First-principles data

Formula	Symmetry	Method	Shortest Sr–F bond length [Å]	Shortest Zn–P bond length [Å]
tetragonal SrZnPF	P4/nmm	r2SCAN meta-GGA	2.46	2.48